We ran r²SCAN+rVV10 with HSE06 band edges on a sulfur-on-chlorine substitution in TaI2Cl2 (No. 71) and found that its no-phonon line energy for hole trapping by the defect in charge state -1 is 1.16 eV, its reorganisation energy λ for hole capture by a centre of charge -1 is 0.39 eV, its average vibrational quantum for hole capture by a center of charge -1 is 19 meV, its Huang–Rhys factor S (lower bound, hole capture, q = -1) is 21.1, its classical energy barrier for hole capture by multiphonon emission at charge -1 is 0.38 eV and its vertical emission energy for radiative hole capture by the -1 state is 0.77 eV.